compound & space group & theory & wavelength (dip in reflectance) [nm] & reflectance (dip in reflectance) [%] \\
\hline
La$_4$SbTeSe$_2$ & Imma, orthorhombic & r2SCAN+rVV10 & 700 & 14 \\
Ru$_6$HfP$_4$ & P-6m2, hexagonal & DFT-r2SCAN & 540 & 51 \\